r2SCAN gives ruthenium diboride (RuB2) (Pmmn, orthorhombic) (-0.5% (010) biaxial strain) a density of states N(E) averaged over approximately EF ± 0.2 eV of 0.185 states/eV per atom, a Drude plasma energy ħω_p averaged over directions of 3.665 eV, a ρ0λ averaged over transport directions of 19.94 10⁻¹⁶ Ω m², an E_strain of 0.899 meV per atom and a ⟨σ∥⟩ (tension positive) of -3.245 GPa.
r2SCAN predicts that Mg6SO3Se2 (P1, triclinic) (+2% (100) biaxial strain) has a lowest optical phonon frequency at Γ (imaginary shown as negative) of 77.67 cm-1, an orientationally averaged electronic relative permittivity εr,∞ of 3.976 and an orientationally averaged refractive index in the long-wavelength limit of 1.994.